Calculated properties

We ran r²SCAN on EuMgNi2Ge2 (P-3m1) and found that its n(Ge 4s) per atom summed over filled states is 1.5, its Ge 4s-band center vs. EF (occupied states) is -8.99 eV, its n(Ge 4p) per atom summed over filled states is 3.3 and its Ge 4p-band center vs. EF (occupied states) is -3.13 eV. When Y₈CoAg₂ (Cm) is calculated with r²SCAN, the n(Y 4d) per atom summed over filled states is 2.1, the Y 4d-band center vs. EF (occupied states) is -1.23 eV, the n(Co 3d) per atom summed over filled states is 8.0, the Co 3d-band center vs. EF (occupied states) is -1.69 eV, the n(Ag 4d) per atom summed over filled states is 9.7 and the Ag 4d-band center vs. EF (occupied states) is -5.08 eV. We ran r²SCAN on La₄NiCu₃ (Pm) and found that its n(Cu 3d) per atom summed over filled states is 9.7 and its Cu 3d-band center vs. EF (occupied states) is -3.25 eV. When Cu₃InS₄ (Pmn2₁) is calculated with r²SCAN, the n(Cu 3d) per atom summed over filled states is 9.6, the Cu 3d-band center vs. EF (occupied states) is -2.33 eV, the n(In 5s) per atom summed over filled states is 1.0, the In 5s-band center vs. EF (occupied states) is -6.68 eV, the n(In 5p) per atom summed over filled states is 1.5 and the n(S 3p) per atom summed over filled states is 4.8. We ran r²SCAN on Hf₂Mn (P3̄m1) and found that its n(Hf 5d) per atom summed over filled states is 3.2, its Hf 5d-band center vs. EF (occupied states) is -1.95 eV, its n(Mn 3d) per atom summed over filled states is 5.5 and its Mn 3d-band center vs. EF (occupied states) is -3.02 eV. We ran r2SCAN+rVV10 on C₆H₁₆Cu₂F₄N₂O₆P₂ (P2₁/c) and found that its n(N 2p) per atom summed over filled states is 3.9, its N 2p-band center vs. VBM (occupied states) is -7.10 eV, its n(H 1s) per atom summed over filled states is 0.6, its H 1s-band center vs. VBM (occupied states) is -5.67 eV, its n(Cu 3d) per atom summed over filled states is 9.2 and its Cu 3d-band center vs. VBM (occupied states) is -1.64 eV. When BaBeNpS₄ (P2₁/m) is calculated with r²SCAN, the n(Ba 5p) per atom summed over filled states is 6.0, the Ba 5p-band center vs. VBM (occupied states) is -12.71 eV, the n(Np 6d) per atom summed over filled states is 2.2, the n(Np 5f) per atom summed over filled states is 3.9, the Np 5f-band center vs. VBM (occupied states) is -1.28 eV and the n(S 3p) per atom summed over filled states is 4.7. We ran r²SCAN on LaMn₄Si₂ (P4₂/mnm) and found that its n(La 5d) per atom summed over filled states is 2.5, its La 5d-band center vs. EF (occupied states) is -2.55 eV, its n(La 4f) per atom summed over filled states is 0.2, its La 4f-band center vs. EF (occupied states) is -1.86 eV, its n(Mn 3d) per atom summed over filled states is 5.6 and its Mn 3d-band center vs. EF (occupied states) is -3.28 eV. We ran r2SCAN+rVV10 on C₁₅H₁₄BrCuN₃O₂ (P1̄) and found that its n(N 2p) per atom summed over filled states is 3.6, its N 2p-band center vs. VBM (occupied states) is -5.17 eV, its n(H 1s) per atom summed over filled states is 0.7, its H 1s-band center vs. VBM (occupied states) is -6.06 eV, its n(Cu 3d) per atom summed over filled states is 9.3 and its Cu 3d-band center vs. VBM (occupied states) is -2.27 eV. We ran r²SCAN on RhAu₂Sn₄ (C2/m) and found that its n(Rh 4d) per atom summed over filled states is 8.5, its Rh 4d-band center vs. EF (occupied states) is -2.60 eV, its n(Au 5d) per atom summed over filled states is 9.6, its Au 5d-band center vs. EF (occupied states) is -5.12 eV, its n(Sn 5s) per atom summed over filled states is 1.6 and its Sn 5s-band center vs. EF (occupied states) is -7.19 eV. When Sc₂ZrP₃ (Pnma) is calculated with r²SCAN, the n(Sc 3d) per atom summed over filled states is 1.8, the n(Zr 4d) per atom summed over filled states is 3.0, the n(P 3p) per atom summed over filled states is 4.0 and the P 3p-band center vs. EF (occupied states) is -3.43 eV. When Cs₂Ac₂ZrSe₆ (C2/m) is calculated with r2SCAN+rVV10, the n(Se 4p) per atom summed over filled states is 4.7 and the Se 4p-band center vs. VBM (occupied states) is -1.25 eV. When Ag12Zn2Ga5 (C2/m) is calculated with r²SCAN, the n(Ga 4p) per atom summed over filled states is 2.5 and the Ga 4p-band center vs. EF (occupied states) is -3.54 eV. We ran r2SCAN+rVV10 on PdPtCl₆ (C2/m) and found that its n(Pd 4d) per atom summed over filled states is 8.7, its Pd 4d-band center vs. VBM (occupied states) is -2.55 eV, its n(Pt 5d) per atom summed over filled states is 8.1, its Pt 5d-band center vs. VBM (occupied states) is -4.29 eV, its n(Cl 3p) per atom summed over filled states is 5.3 and its Cl 3p-band center vs. VBM (occupied states) is -3.25 eV. When CsK5O (C2/c) is calculated with r²SCAN, the n(Cs 5p) per atom summed over filled states is 5.9, the Cs 5p-band center vs. EF (occupied states) is -10.28 eV, the n(K 3p) per atom summed over filled states is 5.9, the K 3p-band center vs. EF (occupied states) is -16.00 eV, the n(O 2p) per atom summed over filled states is 5.4 and the O 2p-band center vs. EF (occupied states) is -1.92 eV. We ran r²SCAN on Ag₆Zn₆Sn (Immm) and found that its n(Ag 4d) per atom summed over filled states is 9.9, its Ag 4d-band center vs. EF (occupied states) is -5.18 eV, its n(Zn 3d) per atom summed over filled states is 10, its Zn 3d-band center vs. EF (occupied states) is -7.88 eV, its n(Sn 5s) per atom summed over filled states is 1.8 and its Sn 5s-band center vs. EF (occupied states) is -6.92 eV.